DFT results

## LaIr (R-3m)
DFT (PBEsol) results
remark: doubtful
mean Fermi velocity: 2.283 10⁵ m/s

## Cd5MgSe3Te3 (P3m1)
DFT (PBEsol) results
lowest optical phonon at the zone centre (negative if imaginary): 18.75 cm⁻¹
mean lattice thermal conductivity at 300 K: 3.494 W/(m K)
mean lattice thermal conductivity at 300 K with a single isotope of each element: 3.546 W/(m K)

## silver iodate (R3m)
DFT (PBEsol) results
remark: doubtful: the cell is unstable against strain in DFT
elastic constant C11: 12.35 GPa
elastic constant C12: 46.07 GPa
elastic constant C13: 8.18 GPa
elastic constant C33: 37.23 GPa
elastic constant C44: -9.03 GPa

## Ga4P3As (P3m1)
r2SCAN meta-GGA results
volume: 20.9 Å³ per atom

## B2Al5As4Sb3 (R3m)
LC-ωPBE results
volume: 21.7 Å³ per atom

## Gd2BiO2 (I4/mmm), +1% [001] uniaxial strain
PBEsol+U results
net magnetic moment: 2.80 μB per atom

## La4Cu2O (I4/mmm)
HSE12s results
volume: 26.0 Å³ per atom

## CsIn2ClBr2 (I4/mmm)
DFT (PBEsol) results
remark: doubtful: two programs disagree under PBEsol
mean electronic relative permittivity: 4.802
long-wavelength refractive index (mean over directions): 2.191

## Pt6Zn2N (Fm-3m), in the Ni6Zn2N lattice
r2SCAN meta-GGA results
mean distance to the nearest neighbour: 2.017 Å
mean distance from the Pt site to its first shell of neighbours: 1.862 Å

## Au3Cu5 (Cmmm), under 6 GPa pressure
PBEsol+D3 results
density of states within about 0.2 eV of the Fermi level: 0.264 states/eV per atom

## hexagonal Ni3In, [1-100] axis strained by -2.4%, remaining dimensions unchanged
r2SCAN meta-GGA results
density of states within about 0.2 eV of the Fermi level: 0.848 states/eV per atom
spin polarisation near the Fermi level: -62.20 %
largest spin moment on one atom: 0.336 μB
energy relative to the unstrained cell: 6.024 meV/atom
uniaxial stress, positive in tension: -6.577 GPa

## LaScRhSi2 (I-4m2)
PET-MAD-S 1.6 (machine-learned potential) results
shear modulus (Hill average): 31.03 GPa
Young's modulus (Hill average): 83.76 GPa
elastic constant C11: 119.1 GPa
elastic constant C12: 82.19 GPa
elastic constant C13: 74.56 GPa
elastic constant C33: 135.9 GPa